Computed values

At the r²SCAN level, the (100) surface of TaRh2Al (space group No. 139) (8.1 Å film) shows a work function of 4.65 eV.
According to GGA-PBEsol, Br substituting for Se in a sheet of WMoS3Se (1 in 6) (remark: doubtful) has a work function of 3.81 eV.
According to r²SCAN, the (110) surface of Sc3AuAl2 (space group P4/mmm) (12.0 Å film) has a work function of 3.93 eV.
According to BEEF-vdW, the (10-10) surface of CuIn6Sb2 (space group No. 189) (20.4 Å film) has a work function of 4.27 eV.
At the GGA-PBEsol level, I substituting for Se in a sheet of Sn2S3Se (1 in 6) (remark: doubtful) shows a work function of 5.07 eV.
According to HSE06, the (10-10) surface of Ba2Pt2Al (space group No. 166) (5.0 Å film) (remark: doubtful: the cells may differ in a second way, such as a distortion that only some of them made, so their differences needn't come from the stated change) has a work function of 2.57 eV.
According to GGA-PBEsol, the (101) surface of Ta3IrRh2 (space group No. 123) (8.3 Å film) has a work function of 4.44 eV.
At the r2SCAN+rVV10 level, a two-dimensional structure of Ca2FeO3Br (space group No. 129) (2 layers) (remark: not the ground state) shows a work function of 4.83 eV.
According to HSE06, the (110) surface of Ge2SbTe4 (space group No. 12) (3.9 Å film) has a work function of 4.77 eV.
According to r²SCAN, the (110) surface of V3Al (space group No. 123) (6.5 Å film) has a work function of 4.70 eV.
According to GGA-PBEsol, the (100) surface of Ti2Bi (space group I4/mmm) (6.1 Å film) has a work function of 4.08 eV.
According to WC, a (11-20) slab of CaPtAl2 (about 9 Å thick (on the ordered crystal's own axes)) has a work function of 3.85 eV.